Within r2SCAN+rVV10, cubic rocksalt (B1) GaN with zinc and hafnium substituting 16.7% and 16.7% of the cations, respectively (fully relaxed, single Ga32Zn8Hf8N48 SQS) is found to have a mean Bader charge on Ga atoms of 1.72 e, a mean Bader charge on Hf atoms of 2.44 e, a mean Bader charge on Zn atoms of 1.18 e and a mean Bader charge on N atoms of -1.75 e.